Calculated properties

## gas-phase reaction Ni(CO)3(thf) → Ni(CO)2(thf) + CO, thf: tetrahydrofuran
PBE0-D3(BJ) results
Ni-C bond distance to the departing ligand in the reactant complex: 1.779 angstrom
summed Wiberg-Mayer bond order to the departing ligand: 0.72
relaxed stretching force constant of the bond being broken: 245 N/m
Σq_Bader over the atoms of the leaving ligand, reactant state: -0.19 e
unrelaxed electronic dissociation energy: 180 kJ mol⁻¹